DFT results

Compound & Space group & Method & Volume [Å³ per atom] \\
\hline
CaGeN4SiZn & I-4 & DFT-PBEsol & 11.9 \\
Ca4NiO6 & R-3c & PET-OMAD-S (machine-learned potential) & 11.8 \\
CdFeSn5 & Ama2 & PET-OMat-S (machine-learned potential) & 24.5 \\
Co4Sc3Si4 & Immm & DFT-r2SCAN & 13.9 \\